Computed values

| Compound | Symmetry | Case | Theory | Remark | Result |
|---|---|---|---|---|---|
| monoclinic HfO$_2$ | - | pair made of barium replacing hafnium and zirconium replacing hafnium (Ba$_{Hf}$–Zr$_{Hf}$) | DFT-HSE06 | the host may rearrange around Ba_Hf–Zr_Hf(+1); a lower state of Ba_Hf–Zr_Hf(+1) may be missing; the host may rearrange around Ba_Hf(+1); a lower state of Ba_Hf(+1) may be missing | E$_{bind}$ ((Ba$_{Hf}$–Zr$_{Hf}$)$^{+}$ from Ba$_{Hf}^{+}$ + Zr$_{Hf}^{0}$, > 0 is attractive) -0.02 eV |
| monoclinic ZrO$_2$ | - | pair made of carbon replacing oxygen and fluorine replacing oxygen (C$_{O}$–F$_{O}$) | DFT-HSE06 | - | E$_{bind}$ ((C$_{O}$–F$_{O}$)$^{-}$ from C$_{O}^{2-}$ + F$_{O}^{+}$, > 0 is attractive) 0.62 eV |
| ordered Hf$_{0.5}$Zr$_{0.5}$O$_2$ | Pc | pair made of a missing hafnium atom and a hydrogen interstitial (v$_{Hf}$–H$_{i}$), ordered arrangement of the alloy atoms | DFT-HSE06 | v_Hf–H_i(-5) may not be converged; v_Hf can rearrange into a lower defect | E$_{bind}$ (E$_F$ at the CBM, > 0 is attractive) 0.18 eV |